Computed values

Compound; Space group; Method; Remark; Formation energy [eV per atom]
orthorhombic W-Pd compound WPd2; Immm; r²SCAN; -; -0.04
cubic Mg-Ru-Ir-Sn compound MgRuIrSn; F-43m; r²SCAN; -; -0.32
monoclinic Cd2V2O7 (cadmium pyrovanadate); C2/m; SCAN+rVV10; -; -2.23
Cs3RbTe2; P-4m2; GGA-PBEsol; -; -1.02
orthorhombic Li2ZnSiS4; Pmn2_1; PET-OMat-S+D3(BJ) (machine-learned potential); -; -1.12
hexagonal LaPdP (lanthanum palladium phosphide); P6_3/mmc; WC; -; -1.34
cubic KBaV2O6 (potassium barium vanadium oxide); Fm-3m; GGA-PBEsol; -; -2.53
hexagonal HfVCN; P-6m2; PET-MAD-S 1.6 (machine-learned potential); -; -1.09
NbP; Cmcm; GGA-PBEsol; -; -0.88
Tl2PbI4; C2/m; GGA-PBEsol; -; -0.77
monoclinic Ba4RhAsCl2; P2/m; r²SCAN+D3(BJ); -; -1.65
Pd3CuAg2; P-3m1; RPA@r²SCAN; -; -0.04
trigonal Ba3ZrSnPbO9; P3m1; GGA-PBEsol; -; -2.50
cubic AuBC4N4; P-43m; PET-OMAD-S (machine-learned potential); -; 0.47
CsLiHfF6; P312; GGA-PBEsol; doubtful: two programs disagree under PBEsol; -3.44
CaInBr3; Cmcm; MACE-MPA-0 (machine-learned potential); -; -1.66
AuCd2AlSe4; I-42m; HSE06; -; -0.68
SrCaIr2Fe2Sn4; C222; r²SCAN+rVV10; not the ground state; -0.24
tetragonal Mn3PtN (manganese platinum nitride); P-4m2; GGA-PBEsol; -; -0.44
monoclinic ordered Zr2Se0.5S0.5; C2/m; r²SCAN; -; -1.13
hexagonal InGaAlAs3 (indium gallium aluminum arsenide); P6_3mc; r²SCAN+D4; doubtful: it includes the strain energy of another functional's geometry; -0.44
rhombohedral Ti4ZrV3C4 (titanium zirconium vanadium carbide); R3m; SG4; -; -0.57
tetragonal BeHgS2 (beryllium mercury sulfide); I-42d; PET-MAD-S 1.6+D3(BJ) (machine-learned potential); -; -0.78
trigonal Ag2ZrP2 (silver zirconium phosphide); P-3m1; GGA-PBEsol; -; -0.47
tetragonal Zr-Ti-Zn compound ZrTiZn; I4mm; MS2; doubtful: it includes the strain energy of another functional's geometry; -0.17
orthorhombic Ta3Mn3Ir3Al2Tl; Imm2; GGA-PBEsol; -; -0.34
NbW2Si6; C222; HSE06; -; -0.41
orthorhombic MgHg2Se2Te; Imm2; r²SCAN; -; -0.56
tetragonal Ti-W-Pd compound Ti2WPd; P4/mmm; N12; -; -0.32
tetragonal NaMg2InS4 (sodium magnesium indium sulfide); I-42m; PBEsol+SOC; doubtful: it includes the strain energy of another functional's geometry; -1.12
monoclinic SrP4 (strontium phosphide); P2_1/c; WC; doubtful: it includes the strain energy of another functional's geometry; -0.47
orthorhombic ordered In0.8Al0.2P0.8As0.2; Imm2; r²SCAN; -; -0.44